DFT results

Q: What does r2SCAN+rVV10 with HSE06 band edges give for the cubic GaSb(110)/cubic Cs2PbCl6(110) heterointerface?
A: The barrier height for holes going from GaSb to Cs2PbCl6 is 2.74 eV and the barrier height for electrons going from Cs2PbCl6 to GaSb is 0.933 eV.